Calculated properties

TASK predicts that substitutional In on an Hf site near the amorphous HfO2/amorphous InGa3Zn2O8 interface (distance to interface 2 = 1.4 Å, in a-HfO2, O coordination number 6) (remark: one site in one model; a metastable level in HSE06; the glass itself may hold the carrier; involves a charge at which the stack's own anions bond to each other; not converged with the cell's size; the same calculation in HSE06 missed its lab check) has an Et − Ev (+1/0), a-InGa3Zn2O8 of 0.10 eV.